Compound; Space group; Case; Theory; Remark; Result
wurtzite-type AlN with magnesium substituted on 4.17% and silicon on 4.17% of the cation sites; -; stress-free, one quasi-random Al44Mg2Si2N48 cell, single domain; HSE; not checked against measurements; "stiffness coefficient C11 399 GPa; stiffness coefficient C12 139 GPa; stiffness coefficient C13 109 GPa; stiffness coefficient C33 374 GPa; stiffness coefficient C44 121 GPa"
the Σ3 (22-1)/(001)[1-10] asymmetric tilt grain boundary in fcc Au; -; -; PBEsol + Landauer transport; the same calculation in r2SCAN missed its lab check; "Sharvin-corrected specific resistance 0.208 fΩ m²; mean electron reflectivity seen from the (22-1) grain 15.6 %; mean electron reflectivity seen from the (001) grain 15.0 %; conductance per area from the Landauer formula 0.7353 ×10¹⁵ S/m²"
gaseous Si(vinyl)Cl3⁻; -; doublet, anion of: trichloro(vinyl)silane; ωB97X-D3(BJ); -; largest angle subtended at Si by two Cl atoms 158 °
gas-phase reaction Ca(C5Me5)2 → Ca(C5Me5) + C5Me5; -; -; PBE0-D3(BJ); not checked against measurements; "bond-breaking enthalpy at 298 K 334.4 kJ/mol; reaction entropy change at 298 K, 1 bar 206 J/(mol K)"
amorphous SiO2 with 4.1 OH per nm²; -; "(ethylcyclopentadienyl)(pyrrolyl)ruthenium adsorbed on a full inhibitor layer of acetic acid (bound by AcOH + OH* → C2H3O2* + H2O; 3.4 per nm²), 1.45 nm² cell"; transition-state theory on HSE06-D3(BJ)//r2SCAN+rVV10; "not checked against measurements; one patch of a glass that a learned potential made; the slab has a lower form; with estimated vibrations"; "Arrhenius Ea for molecular desorption at 250 °C 0.65 eV; log10 k_des (k_des in s⁻¹) for desorption of the intact molecule at 150 °C 10.2; log10 k_des (k_des in s⁻¹) for desorption of the intact molecule at 250 °C 11.7; log10 k_des (k_des in s⁻¹) for desorption of the intact molecule at 350 °C 12.7"
gas-phase reaction MoH2Cp2 + cyclo[OSiH2OSiH2] → MoH(OSiH2OSiH3)Cp2; -; "second reactant: a molecular model of a siloxane ring of two Si; surface modeled: silica"; transition-state theory with Eckart tunneling on r2SCAN-D4//ωB97X-D3(BJ); not checked against measurements; "base-10 logarithm of the limiting high-pressure rate constant k∞ in cm³ molecule⁻¹ s⁻¹ at 100 °C -33.8; base-10 logarithm of the limiting high-pressure rate constant k∞ in cm³ molecule⁻¹ s⁻¹ at 200 °C -29.6; base-10 logarithm of the limiting high-pressure rate constant k∞ in cm³ molecule⁻¹ s⁻¹ at 300 °C -26.9; base-10 logarithm of the limiting high-pressure rate constant k∞ in cm³ molecule⁻¹ s⁻¹ at 400 °C -24.9"
gaseous tetrakis(tert-butoxo)hafnium (Hf(OtBu)4); -; "C atom (bonded to 3 H and C; one of 12 alike), isolated molecule"; r2SCAN ΔSCF on r2SCAN+rVV10 geometries; its lab check passed, but lacked some of these elements; "vacuum-referenced C 1s core-level binding energy calibrated against one experimental peak 290.03 eV; C 1s XPS peak shift in binding energy, referenced to C with 4 bonded H neighbours in CH4 vapour -0.81 eV; initial-state contribution to the carbon 1s chemical shift from carbon with 4 bonded hydrogen neighbours in CH4 vapour 0.08 eV; C 1s final-state shift (screening part only) vs. C bonded to 4 H in CH4(g) -0.89 eV"
Ru(0001) with a quarter monolayer of atomic oxygen adsorbed at hcp hollows in a (2×2) arrangement; -; "surface Ru atom (bonded to O and 9 Ru, and to Hf of the adsorbate; 1.3 Å below the adsorbate-free surface's top heavy atom) beside intact adsorbed Hf(OMe)4, coverage 0.99 per nm²"; r2SCAN on r2SCAN+rVV10 geometries; -; "ground-state Bader charge of Ru 0.03 e; Bader charge on core-ionised Ru, counting the hole's positive charge -0.27 e"
gas-phase dissociative electron attachment e⁻ + GaCl2(dmae) → GaCl2 + dmae⁻; -; dmae: 2-dimethylaminoethoxo; PBE0-D3(BJ)//ωB97X-D3(BJ); not checked against measurements; minimum energy thermochemically required for the reaction at 0 K 2.93 eV
β-Si3N4(0001) with 6.0 OH and 6.0 NH per nm²; -; "reaction C3H9Si* + H2O → C3H10OSi + H* at a full inhibitor layer of (dimethylamino)trimethylsilane (bound by SiMe3(NMe2) + H* → SiC3H9* + C2H7N; 2.0 per nm²), 1.50 nm² cell, gas at 10 Pa"; transition-state theory on rev-vdW-DF2//r2SCAN+rVV10; "r2SCAN+rVV10 missed its lab check on layers' densities and losses; the slab has a lower form"; "log10 of net reaction events per site per second at 150 °C, disregarding competing reactions -13.0; log10 of net reaction events per site per second at 250 °C, disregarding competing reactions -10.5; log10 of net reaction events per site per second at 350 °C, disregarding competing reactions -8.7; log10 of net reaction events per site per second at 450 °C, disregarding competing reactions -7.4"
layered hexagonal (held flat) ZnO with Mg on 50% of the cation sites, with the dopants filling whole columns along c; -; stress-free, Zn24Mg24O48 cell; r2SCAN+rVV10; -; "average Bader charge of Zn 1.30 e; average Bader charge of Mg 1.74 e; average Bader charge of O -1.52 e"
InGaZnO4; P2/m; interstitial N, with its cations ordered, net spin 0 μB at charge +3 and 1 μB at charge +2; HISS; "an unsure charge correction; such values missed their lab check"; "Eem for electron capture at q = +3 (vertical, if radiative) 1.05 eV; vertical optical ionization energy, hole to the valence band, initial charge state +3 2.99 eV"
reaction Al(Me-amd)(CH3)2* → Al(Me-amd)(CH3)* + CH3* on Co(0001); -; Me-amd: N,N'-dimethylacetamidinate; r2SCAN+rVV10//rev-vdW-DF2; "the same calculation in rev-vdW-DF2 missed its lab check; an earlier saddle may be higher; only an estimate, as no saddle converged"; "barrier height from the adsorbed reactant to the transition state 0.54 eV; TS energy vs. gas-phase reactant -1.36 eV"
BN; F-43m, no. 216; Al_B at the (111) CTB, a rotation twin, charge 0; PBEsol on r2SCAN geometries; not checked against measurements; "ΔE_seg (site adjacent to the fault plane, nearest position, negative = segregation favored) -0.107 eV; E_seg at the most stable site near the fault, negative for binding -0.202 eV"
SiHCl3* → SiCl3* + H* on the Si-terminated NbSi2(10-12) surface; -; -; harmonic transition-state theory on optB88-vdW//rev-vdW-DF2; "the same calculation in rev-vdW-DF2 missed its lab check on barriers; the saddle is mainly another motion than the bond's breaking"; "base-10 logarithm of the forward reaction rate constant in s⁻¹ at 200 °C 10.0; base-10 logarithm of the forward reaction rate constant in s⁻¹ at 300 °C 10.3; base-10 logarithm of the forward reaction rate constant in s⁻¹ at 400 °C 10.6; base-10 logarithm of the per-site reverse rate constant in s⁻¹ at 300 °C and unit coverages 3.7; log₁₀ of the surface reaction probability per collision from the gas phase at 300 °C -1.6"
gas-phase reaction Nb(NtBu)(NEt2)3 → Nb(NtBu)(NHEt)(NEt2)2 + C2H4; -; -; transition-state theory on ωB97M-V//PBE0-D3(BJ); not checked against measurements; "log10(k∞/s⁻¹) at 200 °C -16.9; log10(k∞/s⁻¹) at 300 °C -11.6; log10(k∞/s⁻¹) at 400 °C -7.8"
a (001) superlattice of perovskite SrTiO3 and SrZrO3; -; 1 and 1 cation planes in turn, stress-free; HSE06 on r2SCAN+rVV10 geometries; not checked against measurements; energy with respect to 0.5 SrTiO3 + 0.5 SrZrO3 in their perovskite phases 70.2 meV per formula unit
BPSG oxide with atomic ratios B/Si = 3/14 and P/Si = 2/14 (simulation cell Si28B6P4O75); -; one CO molecule, at one cell's bottleneck, in a ring of 5 Si, 1 B, 1 P and 7 O atoms, centred 2.03 Å from the nearest atom of the undisturbed glass, closest contact C to O 2.41 Å, at the transition state; r2SCAN+rVV10; the glass is a bond-switching model; "highest harmonic frequency of the guest (host atoms fixed) 2120 cm^-1; harmonic vibrational frequency of the guest's 2nd highest mode with the glass atoms frozen 330 cm^-1; 3rd highest guest harmonic frequency in the frozen-host approximation 250 cm^-1; 4th highest harmonic frequency from the guest-only partial Hessian 190 cm^-1; 5th highest harmonic frequency from the guest-only partial Hessian 160 cm^-1"
amorphous phase of In-Ga-Zn-O with 5:1:6 cation stoichiometry; -; "O atom (bonded to 2 In and 2 Zn; 2.91 Å from the defect) at interstitial H (charge -1; as H on metal; nearest metals Zn at 1.7 Å, Zn at 1.7 Å, Ga at 2.8 Å, Zn at 3.0 Å and In at 3.1 Å)"; r²SCAN; "not checked against measurements; a learned potential made the glass; usually not the lowest form at this charge; without the cell's charged background, about 0.2 eV higher per unit of positive charge; with the core hole its sign may differ"; "O 1s XPS binding energy shift (initial-state approximation) referenced to the mean of all O sites in the defect-free film 0.06 eV; O 1s binding energy shift in the initial-state approximation, relative to the same atom without the defect 0.22 eV"
gaseous La(NH2); -; name: amidolanthanum; ωB97M-V//ωB97X-D3(BJ); not checked against measurements; "adiabatic ionization energy 5.28 eV; EA_v 0.31 eV; electron affinity (adiabatic) 0.36 eV; VDE of the anion 0.44 eV"
the aqueous cleavage of the Sb-O bond of Sb(OH)2-OSb(OH)2 (a cluster model of the native oxide of a III-V compound of Sb) by HF; -; 3 further explicit waters, etchant at 1 mol/L, associative path; PBE0-D3(BJ)/SMD//B3LYP-D4; "this method missed its lab check; no saddle was found, so a constrained structure stands in for it"; Gibbs free energy change from the isolated reactants to transition state 3 (antimony–oxygen bond scission) at 25 °C 5.6 kJ/mol
C2H4 adsorbed on an amorphous Al2O3 surface carrying 7.2 F per nm²; -; coverage 0.90 per nm², intact; r2SCAN+rVV10; "not checked against measurements; one small patch, and a learned potential made the glass; the surface is metastable, as it has a lower form"; adsorbate binding energy Eb (more negative = stronger binding) -0.76 eV
the product complex of the gas-phase protolysis Rh(cod)Cp + HI → Rh(cod)I + CpH; -; "singlet; cod: 1,5-cyclooctadiene"; ωB97X-D3(BJ); -; "r_Rh–C (bond cleaved in the reaction) 2.15 Å; Mayer bond order for the rhodium–carbon bond that undergoes cleavage in the reaction 2.38; r_H–I (bond cleaved in the reaction) 2.74 Å; Mayer bond order for the hydrogen–iodine bond that undergoes cleavage in the reaction 0.00; Rh-I internuclear distance for the bond formed in going from reactants to products 2.72 Å; bond order (Mayer) of the Rh–I bond formed on going from reactants to products 0.80"
Ru2Al3; I4/mmm; F trapped at a vacancy of Al, the lowest of the inequivalent Al sites, F next to 4 Al and 1 Ru, including the vacancy's formation, F taken from F2 gas, removed Al referred to the pure element; r2SCAN+rVV10 on rescaled r2SCAN geometries; not checked against measurements; "solution energy without ZPE correction 1.21 eV; ZPE-corrected solution energy (ZPE from r2SCAN) 1.22 eV"